First-principles data

1. hexagonal Ca2Y2CAs2(11-20) surface (P-6m2), film thickness 8.3 Å: PBEsol (remark: doubtful) density of states within about 0.2 eV of the Fermi level 0.137 states/eV per atom
2. Fe4Ni3 (C2/m), (110) surface, 3.9 Å film: RPBE density of states within about 0.2 eV of the Fermi level 1.051 states/eV per atom, spin polarisation near the Fermi level -67.18 %, largest spin moment on one atom 2.937 μB
3. sodium thallide, thin film exposing the (001) face, around 8 angstroms thick, outermost sodium swapped out for silver: revPBE+D3(BJ) density of states within about 0.2 eV of the Fermi level 0.683 states/eV per atom
4. Ni2PAs (C2/m), (010) surface, 8.7 Å film: PBEsol density of states within about 0.2 eV of the Fermi level 0.470 states/eV per atom
5. trigonal PtSSe (P3m1): rev-vdW-DF2 (remark: doubtful) density of states within about 0.2 eV of the Fermi level 0.141 states/eV per atom
6. monoclinic Hf4PtCd(100) surface (C2/m), film thickness 17.3 Å: r2SCAN density of states within about 0.2 eV of the Fermi level 0.819 states/eV per atom
7. CoCuSi2, thin film exposing the (010) face, thickness ≈ 11 Å, indices referred to the ordered cell, Li substituted for the outermost Cu: PBE density of states within about 0.2 eV of the Fermi level 0.410 states/eV per atom
8. FeB-type hafnium monosilicide: PBE density of states within about 0.2 eV of the Fermi level 0.215 states/eV per atom
9. Heusler CrFe2Al: PBE density of states within about 0.2 eV of the Fermi level 0.929 states/eV per atom, mean Fermi velocity 1.268 10⁵ m/s, spin polarisation near the Fermi level 89.74 %, largest spin moment on one atom 1.096 μB
10. orthorhombic BaSn(001) surface (Cmcm), film thickness 9.5 Å: PBE density of states within about 0.2 eV of the Fermi level 0.939 states/eV per atom
11. pyrite-type palladium diselenide(001) surface, film thickness 9.4 Å: r2SCAN (remark: doubtful) density of states within about 0.2 eV of the Fermi level 0.385 states/eV per atom
12. tetragonal Ti2AgCu(110) surface (P4mm), film thickness 6.7 Å: PBEsol density of states within about 0.2 eV of the Fermi level 1.124 states/eV per atom
13. tetragonal LaFeSi(101) surface (P4/nmm), film thickness 10.5 Å: PBE (remark: doubtful) density of states within about 0.2 eV of the Fermi level 0.945 states/eV per atom
14. orthorhombic HfTiGe2Si2(110) surface (F222), film thickness 6.5 Å: PBEsol density of states within about 0.2 eV of the Fermi level 0.474 states/eV per atom
15. cobalt disilicide, thin film exposing the (111) face, around 12 angstroms thick, outermost silicon swapped out for copper: WC (remark: doubtful) density of states within about 0.2 eV of the Fermi level 0.453 states/eV per atom
16. cubic LiRuGa2(110) surface (Fm-3m), film thickness 4.3 Å: PBE density of states within about 0.2 eV of the Fermi level 0.579 states/eV per atom